Computed values

| crystal | symmetry | theory | valence-band separation E_v1 − E_v2 [eV] |
|---|---|---|---|
| Sr₃SiP₄ | Pnma, no. 62 | DFT-r2SCAN | 0.00 |